Computed values

When Bi2O3 (phase not stated) is measured, the band gap is 2.8 eV (300 K, direct). With HISS+SOC, we obtain for Bi2O3 (R-3c) a calculated band gap of 3.33 eV.
Calculations on LuAlCl6 (#5) with r²SCAN+D3(BJ)-ATM+SOC yield a mean electron mass of 1.23 m_e.